Calculated properties

LDA gives h-BN (space group P63/mmc) (-1% uniaxial strain along [1-100]) an E_strained − E_unstrained of 2.531 meV atom⁻¹ and a uniaxial tensile stress (negative in compression) of -8.859 GPa.